Q: What does PW91 give for B20 SnRh?
A: The calculated band-gap energy is 0.00 eV.

Task: estimate the revPBE+D3 result for a neutral vacant N site (Va_N) (site 3 of 4) in trigonal AlGa3N4 [P3m1, #156] (32-atom host supercell, chemical potentials taken from the elemental phases) (remark: doubtful: it includes the strain energy of another functional's geometry).
Answer: formation energy E_f 4.99 eV

Task: estimate the LDA result for CoPt [R-3m].
Answer: a-axis length 2.649 angstrom, cell length c 12.59 angstrom, mass density 16.54 g/cm^3, mean nearest-neighbour distance 2.597 angstrom and minimum distance between any two atoms 2.597 angstrom
When CoPt (phase not stated) is measured, the density is 15.7 g/cm³ (X-ray density).

Task: estimate the PBEsol result for a neutral La-on-Ga antisite defect (La_Ga) in orthorhombic Al2GaLa2As [Imm2, #44] (calculated in a cell of 30 atoms).
Answer: electronic DOS in a window of about ±0.4 eV centered on the Fermi energy 0.445 states/eV per atom

Task: estimate the PBEsol result for orthorhombic Al3TiNiCoRh2 [Amm2, #38] (remark: doubtful: the cell and its end members may not have kept one structure).
Answer: ΔH_mix relative to Rh2CoNiAl4 (P4/mmm) and Rh2CoNiTi4 (P4/mmm) -25.27 meV/atom

Task: estimate the MACE-MPA-0 (machine-learned potential) result for the (110) surface of Pt [Fm-3m] (6.9 Å film).
Answer: specific surface energy 1.97 J/m^2
When Pt (Fm-3m) is measured, the mean surface energy is 2.28 J/m² (at the melting point).

Task: estimate the r2SCAN result for neutral O in an interstitial position (O_i) in tetragonal NbTaHfC3 [I4mm, #107] (30-atom host supercell, chemical potentials taken from the elemental phases).
Answer: formation energy E_f 1.32 eV

Task: estimate the rSCAN result for hexagonal close-packed Ir(10-10) (film thickness 14.1 Å).
Answer: calculated band-gap energy 0.00 eV
In the lab, bulk Ir (phase not stated) shows a band gap of 0 eV (metallic, no gap).

Task: estimate the r2SCAN+rVV10 result for a neutral vacant O site (Va_O) (site 1 of 4) in orthorhombic Ti2PbSrO6 [Pmm2, #25] (calculated in a cell of 40 atoms) (remark: doubtful).
Answer: net spin magnetisation per cell 0.222 μB and highest spin moment of any atom 0.033 μB

Q: What does BLYP give for a neutral Ta vacancy in theta-TaN [P-6m2] (36-atom cell)?
A: The electronic DOS in a window of about ±0.4 eV centered on the Fermi energy is 0.193 states/eV per atom.

Q: What does r2SCAN give for a 2D form of monoclinic SnGeSeTe [Pm, #6] (2-layer) (remark: doubtful)?
A: The CBM depth below vacuum is 3.42 eV.

Q: What does PBE+D3(BJ) give for hexagonal SnAgAu2(11-20) [P-6m2, #187] (film thickness 6.2 Å)?
A: The electronic DOS in a window of about ±0.2 eV centered on the Fermi energy is 0.349 states/eV per atom.